DFT results

formula	symmetry	method	root-mean-square Fermi velocity [10⁵ m/s]	plasma frequency along a [eV]	plasma frequency along b [eV]	plasma frequency along c [eV]
Rh<sub>3</sub>Pr<sub>3</sub>Li	Cmcm	r2SCAN	3.28	2.91	3.30	2.39
B2 RhY	-	r2SCAN	5.95	4.60	4.60	4.60